bismuth zinc scandium oxide (BiZn₂ScO₆) (R3), at a temperature of 600 K | DFT (r2SCAN) | phonon thermal conductivity along the a axis: 1.9 W/m·K | lattice thermal conductivity along the b axis: 1.9 W/m·K | κ_L,c: 2.0 W/m·K
GeSSe₃Zr (Cmc2₁), at a temperature of 300 K | r2SCAN+rVV10 | phonon thermal conductivity (κ_ph): 7.3 W/m·K | phonon thermal conductivity of the isotopically pure crystal: 7.6 W/m·K | lattice thermal conductivity at a grain size of 100 nm: 4.4 W/m·K | phonon thermal diffusivity: 4.5 mm²/s | volumetric specific heat at constant volume: 1.61 MJ/(m³ K) | C_v-weighted anharmonic phonon linewidth as % of frequency: 0.87
CdIn4P4Se (R3m), at 300 K | r2SCAN+rVV10 | phonon thermal conductivity along the a axis: 15 W/m·K | lattice thermal conductivity along the b axis: 15 W/m·K | κ_L,c: 7.8 W/m·K
nickel(II) sulfate (NiSO₄) (P2₁/m), at a temperature of 300 K | r2SCAN+U+rVV10 | phonon thermal conductivity along the a axis: 10 W/m·K | lattice thermal conductivity along the b axis: 6.0 W/m·K | κ_L,c: 2.2 W/m·K